Simulation summary

Task: estimate the HSE06 hybrid DFT result for β-Sr2SiO4 (P21/c).
Answer: calculated minimum direct band gap 6.35 eV, density ρ 4.51 g/cc and energy relative to competing phases -51 meV atom⁻¹
When Sr2SiO4 (orthorhombic, Pnma) is measured, the density is 4.506 g/cm³.

Q: What does r2SCAN meta-GGA give for the (101) surface of Zr2Ir3Si5 (Ibam)?
A: The γ_surf is 1.52 J m-2.

Q: What does DD-r2SCANH with spin-orbit coupling give for AgCd2InS4 (Cm)?
A: The excess of the smallest direct bandgap over the fundamental bandgap at the DD-r2SCANH level is 0.00 eV.

Task: estimate the r2SCAN meta-GGA result for Y3Sn5 (Fdd2).
Answer: ΔE_f -0.63 eV atom⁻¹

Q: What does r2SCAN meta-GGA give for nickelphosphide (Ni3P)?
A: The net spin moment is 0.00 μ_B/atom.

Task: estimate the r2SCAN meta-GGA result for KDyO2 (R-3m).
Answer: bulk modulus K 91 GPa

Task: estimate the r2SCAN+U+rVV10 result for the (10-10) surface of Ni3Ge2O5(OH)4 (P31m).
Answer: γ_surf 1.74 J m-2

Task: estimate the r2SCAN meta-GGA result for Ra3Y(BO3)3 (R-3).
Answer: density ρ 6.41 g/cc, energy relative to competing phases 7 meV atom⁻¹ and cohesion energy 6.38 eV atom⁻¹

Task: estimate the an optimally tuned hybrid (PBE-based) result for dolomite-type SrSn(BO3)2.
Answer: tuned short-range Hartree–Fock exchange fraction 31.8 % and position variance ⟨r²⟩ − ⟨r⟩² of the tuning Wannier function 0.93 Å²

Task: estimate the HSE06 hybrid DFT result for LuYO2F2 (R3m).
Answer: calculated minimum direct band gap 6.83 eV

Q: What does r2SCAN+U give for a neutral vacancy on the oxygen sublattice (VO) in NiZr(BO3)2 (R-3) (under oxygen-rich conditions)?
A: The defect formation energy is 6.82 eV.

Task: estimate the the study of doping limits (r2SCAN, against HSE06's band edges) result for InGa7O12 (P-1).
Answer: n-type doping limit below the conduction band minimum -1.02 eV, p-type Fermi-level pinning energy above the valence-band maximum 0.89 eV and lesser of the p-type doping limit above E_V and the n-type doping limit below E_C -1.02 eV

Q: What does r2SCAN+rVV10 with the RPA's correction give for a neutral vacancy on the silver sublattice (VAg) in AgAlTe2 (I-42d)?
A: The Ag vacancy formation energy with RPA correction is 0.86 eV.

Task: estimate the r2SCAN+D4 result for the (001) surface of α-GeSe (Pnma).
Answer: γ_surf 0.31 J m-2

Task: estimate the r2SCAN meta-GGA result for the (110) surface of Fe5Ir (Cmmm).
Answer: γ_surf 2.59 J m-2

Q: What does r2SCAN meta-GGA give for the (10-2) surface of K3BN2 (P21/c)?
A: The γ_surf is 0.39 J m-2.

Q: What does r2SCAN+U give for the (121) surface of NdCrO3 (Pnma)?
A: The γ_surf is 1.60 J m-2.

Task: estimate the r2SCAN+rVV10 result for the (01-15) surface of Y4GeS3 (R-3m).
Answer: γ_surf 1.07 J m-2

Task: estimate the r2SCAN meta-GGA result for the (310) surface of Zr2TaSi2 (P4/mbm).
Answer: work function Φ 4.03 eV

Q: What does r2SCAN+rVV10 give for SrAg2SnSe4 (I222)?
A: The bulk modulus K is 40 GPa.

Q: What does r2SCAN meta-GGA give for the (010) surface of Mg8Cd15ZnS24 (P1)?
A: The γ_surf is 0.45 J m-2.

Q: What does r2SCAN meta-GGA give for SrAs2O6 (P-31m)?
A: The elastic shear modulus is 66 GPa and the elastic modulus is 168 GPa.

Task: estimate the r2SCAN meta-GGA result for the (30-31) surface of LaNi4Cu (P-6m2).
Answer: γ_surf 1.78 J m-2

Q: What does r2SCAN meta-GGA give for BiSc15Ta16O64 (C2)?
A: The V/N is 11.8 Å3/atom.